Q: What does r2SCAN on HSE06 geometries give for a complex of a substitutional boron impurity at the carbon site and a substitutional boron impurity at the silicon site ($\mathrm{B_{C}}$–$\mathrm{B_{Si}}$) in 4H-SiC (4H polytype, charge -1, spin 1/2, on the hexagonal site of Si and the quasi-cubic site of C, about Cs symmetry, nucleus: C with 4 Si at 1.88 to 1.91 Å, 3.14 Å from the atom with the most spin, mean of 2 alike) (remark: in a test radical the isotropic part was over 25% off the all-electron value)?
A: The isotropic ¹³C hyperfine coupling a is 12.5 MHz and the axial ¹³C hyperfine coupling b (A∥ = a + 2b) is 3.98 MHz.